DFT results

interstitial Mo in low-density vitreous SiO2, charge state +2, averaged over the lowest-energy site in each cell; r²SCAN (remark: this method missed its lab check; the glass is a bond-switching model); nearest-neighbor distance of Mo 2.17 Å